Simulation summary

Crystal; System; Theory; Remark; Initial-state part of the Ge 3d5/2 shift (relative to Ge bonded to 4 Cl in gaseous GeCl4) [eV]
bare α-Al2O3(0001); "Ge atom (in Cl3Ge; bonded to 3 Cl, and to O of the surface) of reacted GeCl4 (split into Cl3Ge (on Al and O) and Cl (on Al)), coverage 0.73 per nm²"; r2SCAN ΔSCF on r2SCAN+rVV10 geometries; "not checked against measurements; a 3p hole stands in for the 3d one; other products may be lower"; -0.26